| compound | space group | system | theory | remark | result | measured |
|---|---|---|---|---|---|---|
| Sr5YO6 | C2/m | (1 0 -1) slab | r²SCAN | - | WF 3.09 eV | - |
| SrZrSi2O7 | P21/c | - | HSE06 | - | calculated energy band gap 6.76 eV | - |
| Sr5Ga2As6 | Pbam | - | r²SCAN | - | ρ 4.80 g/cm^3; energy relative to the most stable decomposition products 7 meV/atom; cohesion energy 3.57 eV/atom | - |
| Mg5NbRh6 | P-3m1 | (01-12) slab | r²SCAN | - | WF 4.04 eV | - |
| Mn3Si4 | I4/mmm | - | r²SCAN | the magnetic order is undecided | largest local moment 0.87 μB; net magnetization 0.12 T; magnitude of the spin polarization at the Fermi level 85 %; energy by which FM order is favored over the best competing order 2 meV per magnetic atom | - |
| Zr2Te3 | R-3 | - | r2SCAN+rVV10 | - | shear modulus μ 38 GPa; elastic modulus 93 GPa | - |
| BiAl(BO3)2 | R-3 | - | the study of doping limits (r2SCAN, against HSE06's band edges) | - | p-type pinning energy relative to the VBM 0.91 eV; n-type dopability limit below the conduction-band minimum (CBM) 1.94 eV | - |
| beta-antimony(III) bromide | - | - | r2SCAN+rVV10 | - | formation energy from the elements -0.66 eV/atom | SbBr3 (orthorhombic): formation enthalpy = -259.4 kJ/mol (298 K) |
| LiPt2Bi4 | R-3m | (0001) slab | r2SCAN+D4 | - | surface energy γ 0.41 J/m^2 | - |
| ZnAlON | Pca21 | - | r2SCAN+rVV10 | - | ρ 4.64 g/cm^3; energy relative to the most stable decomposition products 9 meV/atom; cohesion energy 4.99 eV/atom | - |
| Zr4AlSi | I422 | (101) surface | RPBE | - | RPBE molecular adsorption energy of N2 -2.53 eV | - |
| Ag3NSeO3 | R3c | Ag-site Au (AuAg) | the study of a defect (r2SCAN, against HSE06's band edges) | - | defect formation energy for a midgap Fermi level, minimized over the allowed atomic chemical potentials 0.69 eV | - |